Fe3PtNi8 in C2/m by GGA-PBEsol -> net moment 1.2 μB per atom